Calculated properties

## CuScO2, doped with 10^20.7 cm⁻³ Li, grown at 1100 °C with anion share 1 and copper share 1
HSE06 with PBEsol spin-orbit and vibrational shifts results
acceptor level above the valence band maximum: 0.256 eV

## GaN–AlN alloy (15% AlN) doped with Mg to 10^15.3 cm⁻³, grown at 1250 °C, anion share 0.9 and a hydrogen partial pressure of 10^−2 bar, with a post-growth anneal at 800 °C
VASP (PBEsol) results
remark: hydrogen from H2 or its compound with the anion, whichever gives it the lower chemical potential
acceptor level above the valence band maximum: 0.223 eV

## ZnTe grown at 600 °C (anion share 1) with Li at a doping level of 10^17.65 cm⁻³
HSE (33% exact exchange) results
acceptor level above the valence band maximum: 0.0447 eV

## CuGaSe2 doped to 10^20.2 cm⁻³ with beryllium and grown in a hydrogen ambient (10^0 bar, 950 °C, anion share 1, copper share 1)
Our DFT code (r2SCAN) results
acceptor level above the valence band maximum: 0.0408 eV

## silicon-doped BP with a dopant concentration of 10^18.54 cm⁻³, annealed at 700 °C after growth at 1100 °C, an anion share of 1 and a hydrogen partial pressure of 10^−1 bar
Our DFT code (r2SCAN) results
acceptor level above the valence band maximum: 0.0762 eV
log10 dopant solubility [cm^-3]: 16.40
dopant chemical potential relative to saturation: 0.592 eV

## Ga-doped Ge (10^20.45 cm⁻³) grown at 450 °C
HSE (25% exact exchange in Si, 33% in Ge) results
acceptor level above the valence band maximum: 0.00983 eV

## Ge_(1−x)Si_x (x = 25%) doped with 10^20.37 cm⁻³ In and grown at 425 °C
HSE (25% exact exchange in Si, 33% in Ge) results
acceptor level above the valence band maximum: 0.0487 eV

## aluminum-doped GeO2 containing 45 mol% SnO2, with a dopant concentration of 10^15.85 cm⁻³, after growth in 10^−4 bar of hydrogen at 1000 °C and anion share 0.66
VASP (PBEsol with hybrid band edges) results
remark: hydrogen from H2 or its compound with the anion, whichever gives it the lower chemical potential
acceptor level above the valence band maximum: 0.632 eV

## zinc-doped GaSb with a dopant concentration of 10^20.37 cm⁻³, annealed at 400 °C after growth at 700 °C, an anion share of 0.8 and a hydrogen partial pressure of 10^−1 bar
HSE (33% exact exchange) with PBEsol spin-orbit shift results
acceptor level above the valence band maximum: 0.0106 eV

## GaAs grown at 700 °C (anion share 0.4) with Zn at a doping level of 10^17 cm⁻³
HSE (33% exact exchange) with PBEsol spin-orbit shift results
acceptor level above the valence band maximum: 0.0236 eV

## CuGaS2 with a CuGaSe2 content of 50% and zinc doping of 10^19 cm⁻³, for a growth temperature of 850 °C, an anion share of 1 and a copper share of 1
VASP (PBEsol) results
acceptor level above the valence band maximum: 0.0630 eV
dopant chemical potential relative to saturation: -0.565 eV

## SnSe, doped with 10^20.25 cm⁻³ Na, grown at 495 °C with anion share 0.7
HSE (33% exact exchange) results
acceptor level above the valence band maximum: 0.00300 eV

## ZnO grown in a hydrogen ambient (10^0 bar, 900 °C, anion share 1) with Li at a doping level of 10^18.5 cm⁻³
VASP (PBEsol with hybrid band edges) results
remark: hydrogen from H2 or its compound with the anion, whichever gives it the lower chemical potential
acceptor level above the valence band maximum: 0.400 eV

## cubic-phase GaN containing 10^16.4 Mg atoms/cm³ after growth at 1400 °C with anion share 1
VASP (PBEsol with hybrid band edges) results
acceptor level above the valence band maximum: 0.127 eV

## Ga-doped Si (10^20.4 cm⁻³) grown at 900 °C
HSE (25% exact exchange in Si, 33% in Ge) results
acceptor level above the valence band maximum: 0.0513 eV

## Cu2O, doped with 10^18 cm⁻³ Na, grown at 910 °C with anion share 1 and 10^0 bar of hydrogen, annealed at 600 °C
HSE06 with PBEsol spin-orbit and vibrational shifts results
remark: hydrogen from H2 or its compound with the anion, whichever gives it the lower chemical potential
acceptor level above the valence band maximum: 0.145 eV